At the r²SCAN level, HgCa4O5 in #87 shows a density of 5.281 g/cc, an average nearest-neighbor distance of 2.354 Å, a lattice parameter along the a axis of 7.609 Å, a c-axis lattice parameter of 4.789 Å and a ⟨d⟩ from the Ca site to its 6 NNs of 2.389 Å.
At the HISS level, Si6CSn2Ge3 in #5 (-0.8% biaxial strain in the (001) plane) shows a calculated band gap Eg of 0.74 eV.
At the PBEsol level, ZrV3B4 in Pmm2 shows a calculated band gap Eg of 0.00 eV.
According to PBEsol, YTiPO in P4/nmm has a ΔEf of -2.18 eV/atom.